DFT results

Compound, Symmetry, Case, Method, Remark, Defect formation energy [eV]
In2Ga6N7As, #156, "neutral vacant N site (VN) (site 4 of 7), supercell size: 48 atoms, reference: pure elements", PET-OMat-S+D3(BJ) (machine-learned potential), -, 2.69
V3W, Fm-3m, "neutral V-on-W antisite, 32-atom cell, W-rich", r²SCAN+SOC, -, 0.20
Mg3Y3IrAgCu, #143, "neutral Mg-on-Y antisite defect (MgY), supercell size: 27 atoms, reference: pure elements", SevenNet-0 (machine-learned potential), -, 0.74
Pb3Ti2SnO9, #25, "neutral vacant O site (VO) (site 3 of 6), supercell size: 30 atoms, reference: pure elements", DFT-HSE06, doubtful: it includes the strain energy of another functional's geometry, 5.22